Simulation summary

LiMn2O2(AsO4) (P-1), element: Li by r2SCAN+U -> mean binding energy of the Li 3.83 eV per atom, mean voltage for removing all the Li 3.83 V, swelling with the Li, against the emptied crystal 4.8 %, energy above rivals with all the Li removed 49 meV per atom, mean voltage of taking out all its Li 3.83 V
Li2Mn(SO4)F2 (P-1), element: Li by r²SCAN -> mean binding energy of lithium in the compound 4.51 eV/atom, average voltage for full Li extraction 4.51 V, volume change upon lithium uptake relative to the lithium-free structure 15.9 %, decomposition energy after full lithium extraction (negative if stable) 94 meV atom⁻¹, theoretical specific energy as a cathode material for lithium batteries 1191 Wh/kg
LiNiSi2O6 (C2/c), element: Li by r2SCAN+U -> mean binding energy of the Li 5.24 eV per atom, mean voltage for removing all the Li 5.24 V, swelling with the Li, against the emptied crystal 5.2 %, energy above rivals with all the Li removed 233 meV per atom, mean voltage of taking out all its Li 5.24 V